Calculated properties

Task: estimate the hybrid DFT (HSE06) result for potassium metathioborate (space group No. 167).
Answer: calculated band-gap energy 3.72 eV